r2SCAN+rVV10 predicts that polar orthorhombic (Pca21) Hf0.5Zr0.5O2 with Ge on 6.25% of the cation sites (clamped to the polar phase's (001) plane at +3% biaxial strain, in its own lowest orientation, one quasi-random Hf15Zr15Ge2O64 cell) (remark: the best-oriented polar phase is strongly distorted) has an effective coordination number of germanium of 5.6, a mean bond distance of Ge to its bonded neighbours of 1.910 angstrom, an effective coordination number of hafnium of 5.9, a mean bond distance of Hf to its bonded neighbours of 2.101 angstrom, an effective coordination number of zirconium of 6.2 and a mean bond distance of Zr to its bonded neighbours of 2.133 angstrom.